1. Hg3Zn2SeTe4 (Imm2), (010) surface, 4.4 Å film: DFT-HSE06 mean distance to the nearest neighbour 2.620 Å, distance between the film's outermost nuclei 2.989 Å, shortest distance between two atoms 2.515 Å
2. In5Ga3Se5S3 (P3m1), Sb-for-S substitution (site 1 of 3), substitution level 1/9: HSE06+D3(BJ) computed widest gap near the Fermi level 0.538 eV, computed gap between filled and empty levels 0.351 eV, net spin moment of the cell 1 μB, largest spin moment on one atom 0.256 μB
3. NbFe4Rh (F-43m), Hf substituting for Nb, 1 in 4: PET-OMat-S (machine-learned potential) substitution energy -0.46 eV
4. RhIn2 (P-62m), (10-10)-oriented surface, 6.4 Å slab: DFT-r2SCAN (remark: doubtful) density of states within about 0.2 eV of the Fermi level 0.677 states/eV per atom
5. ordered Hf0.75Zr0.25Ru (Pmmm), neutral Hf-site vacancy (site 2 of 2), supercell size: 32 atoms: DFT-HSE06 density of states within about 0.4 eV of the Fermi level 0.218 states/eV per atom
6. PtIn2 (Fm-3m), As substituting for Pt, 1 in 8: DFT-r2SCAN density of states within about 0.4 eV of the Fermi level 0.310 states/eV per atom
7. CaV2O6 (C2/c), (110)-oriented surface, 14.0 Å slab: BEEF-vdW ionization potential 7.09 eV
8. Ru4Pt3 (I4/mmm), neutral Ru on the Pt site (next to 8 Pt and 4 Ru), supercell size: 35 atoms: DFT-PBEsol density of states within about 0.4 eV of the Fermi level 0.930 states/eV per atom
9. CaMgSbI (R-3m): MACE-MPA-0+D3(BJ) (machine-learned potential) (remark: without LO-TO splitting) top optical phonon 254 cm⁻¹
10. Sc2Ni6Si (C2/m): SevenNet-l3i5 (machine-learned potential) energy of formation -0.56 eV per atom
11. MgCu2Zn4 (I4/mmm): DFT-PBEsol volume 14.0 Å³ per atom
12. VAu3 (P4/nmm), (100) surface, 7.8 Å film: DFT-HSE06 work function 4.60 eV
13. Hf2Co2Pt2ZnAl (P-4m2), Cu substituting for Zn, 1 in 4: DFT-PBEsol density of states within about 0.4 eV of the Fermi level 0.575 states/eV per atom, spin polarisation near the Fermi level -6.76 %, largest spin moment on one atom 1.054 μB
14. YAuIn (P31m), neutral Y-site vacancy, supercell size: 27 atoms: r2SCAN+SOC density of states within about 0.4 eV of the Fermi level 0.462 states/eV per atom
15. Li2IrBr4Cl2 (P-1): r2SCAN+D3(BJ) energy of formation -1.20 eV per atom
16. YZnRhGe2 (I-4m2), neutral Zn-site vacancy, relative to the pure elements, supercell of 25 atoms: DFT-PBEsol defect formation energy 0.42 eV
17. BaMg2Ag2Ga2 (R-3m), (11-20)-oriented surface, 11.3 Å slab: DFT-HSE06 (remark: doubtful) density of states within about 0.2 eV of the Fermi level 0.453 states/eV per atom
18. MgTl2SiTeSe3 (Cm): TASK mean electron mass 0.37 electron masses
19. NiPtAgCuAl4 (Pmm2): EAM (force field) energy of mixing from Pt2AgCuAl4 and Ni2AgCuAl4 in the Pmm2 structure -2.622 meV/atom
20. Mn3Fe2Co (Cmm2), (010)-oriented surface, 3.9 Å slab: DFT-r2SCAN density of states within about 0.2 eV of the Fermi level 0.792 states/eV per atom, spin polarisation near the Fermi level -53.72 %, largest spin moment on one atom 4.026 μB
21. Fe2PdNi2 (P4/mbm): DFT-r2SCAN density of states within about 0.2 eV of the Fermi level 0.501 states/eV per atom, spin polarisation near the Fermi level -47.54 %, largest spin moment on one atom 3.139 μB
22. ordered Zr0.5Ti0.5Fe (P4/mmm), neutral Zr-site vacancy, relative to the pure elements, supercell of 32 atoms: r2SCAN+SOC (remark: doubtful: it includes the strain energy of another functional's geometry) defect formation energy 3.06 eV
23. MgMnAu2 (P4/mmm), (110)-oriented surface, 4.5 Å slab: DFT-HSE06 largest spin moment on one atom 4.523 μB
24. PtNi6Ge (P-6m2), neutral Ni vacancy (site 2 of 2), 24-atom cell, from the pure elements: DFT-r2SCAN defect formation energy 0.95 eV
25. MgLa2InN (P4/mmm), Pb-for-Mg substitution, substitution level 1/6: DFT (LDA) (remark: doubtful: it includes the strain energy of another functional's geometry) substitution energy 0.36 eV
26. BaIrIn2 (R3m), Sn-for-In substitution (site 2 of 2), substitution level 1/16: DFT-r2SCAN lattice constant a 4.684 Å, lattice constant c 18.00 Å, mean distance from the doped site to its 6 nearest neighbours 2.934 Å, change in volume per atom -0.173 %
27. Mg2ZnSb2 (P3m1), Cd-for-Zn substitution, substitution level 1/9: DFT-HSE06 computed widest gap near the Fermi level 0.216 eV, computed gap between filled and empty levels 0.216 eV
28. MoCo3Al2 (P4/mmm), (101)-oriented surface, 10.5 Å slab: DFT-HSE06 (remark: doubtful: it includes the strain energy of another functional's geometry) surface energy 2.99 J/m²
29. NaCaCrH6 (F-43m), Zn-for-Cr substitution, substitution level 1/4: DFT-HSE06 computed widest gap near the Fermi level 1.891 eV, computed gap between filled and empty levels 0.000 eV, net spin moment of the cell 10 μB, largest spin moment on one atom 2.276 μB
30. Cs2HfCl4Br2 (C2/m), (100) surface, 12.7 Å film: DFT-HSE06 computed smallest direct gap 5.110 eV
31. SrHOBr (P63mc), Cl substituting for O, 1 in 8: r2SCAN+D3(BJ) net spin moment of the cell 1 μB
32. CaPt2GaSn (P4/nmm), (101)-oriented surface, 7.9 Å slab: r2SCAN+SOC density of states within about 0.2 eV of the Fermi level 0.457 states/eV per atom